Simulation summary

r2SCAN run on BiOF [Pbcm] finished: ρ = 9.176 g/cc, average distance from each atom to its closest neighbor = 2.344 Å, lattice parameter along the a axis = 6.205 Å, unit-cell parameter b = 5.356 Å, lattice constant c = 5.314 Å, minimum nearest-neighbour distance for Bi = 2.254 Å; vs experiment: BiOF (zavaritskite, P4/nmm): density = 9 g/cm³ (synthetic)
PBEsol run on ordered Ti0.5Hf0.5C [P63mc] finished: ρ = 8.219 g/cc, average distance from each atom to its closest neighbor = 2.048 Å, lattice parameter along the a axis = 3.647 Å, lattice constant c = 8.784 Å, average distance from the Hf site to its 4 nearest neighbors = 2.192 Å